Calculated properties

DFT (r2SCAN) run on rhombohedral ordered In1.5Al0.5Se3 (space group R3, no. 146), (0001) in-plane biaxial strain of -1.5% finished: lowest q = 0 optical phonon frequency ν_opt (minus sign if imaginary) = 52.69 cm⁻¹
PET-MAD-S 1.6+D3(BJ) (machine-learned potential) run on rhombohedral Ba2AgSb (space group R3m, no. 160) finished: lowest q = 0 optical phonon frequency ν_opt (minus sign if imaginary) = 58.51 cm⁻¹, Tr(κ_L)/3 at 300 K = 1.074 W/(m·K), in-plane (⊥ c) lattice thermal conductivity at 300 K = 1.051 W/(m·K), c-axis component of the lattice thermal conductivity tensor at 300 K = 1.120 W/(m·K), directionally averaged lattice thermal conductivity at 300 K without isotope scattering = 1.077 W/(m·K)